| Formula | Space group | System | Theory | Remark | Isotropic ⁷³Ge hyperfine constant [MHz] | b(⁷³Ge) (hyperfine tensor with A∥ = a + 2b) [MHz] |
|---|---|---|---|---|---|---|
| diamond-cubic Ge | Fd-3m | Ag on Ge's site, at the measured lattice, charge -2, spin 1/2, about Cs symmetry, nucleus: Ge with 4 Ge at 2.45 to 2.46 Å, 6.09 Å from the atom with the most spin, mean of 2 alike | PBEsol on HSE06 geometries | probably depends on the cell's size; sensitive to the k-mesh; the isotropic part lacks core polarization | -10.9 | -1.67 |
| α-quartz GeO2 | P3121 | Al on Ge's site, charge 0, spin 1/2, about C1 symmetry, nucleus: Ge with 4 O at 1.72 to 1.75 Å, 3.97 Å from the atom with the most spin | PBEsol on HSE06 geometries | HSE06, which gave the structure, may spread the hole too far; the isotropic part lacks core polarization | 5.74 | -0.05 |